HISS run on MnPt2Ni9, film, in (0001) orientation,, ~12 Å slab cut parallel to {111} of the cubic parent structure, with Fe occupying the outermost Ni sites (remark: doubtful) finished: E_vac − EF = 4.9 eV
DFT (PBEsol) run on Ca2Cu3 [P-3m1], (11-20) surface, 8.2 Å film finished: E_vac − EF = 3.4 eV